Computed values

* magnesium orthogermanate (Mg$_{2}$GeO$_{4}$) [Imma], aluminum-on-germanium substitution: r²SCAN with HSE06 band edges (remark: further charges may be stable) free-to-bound emission linewidth at room temperature (electron capture in charge state 0) 0.74 eV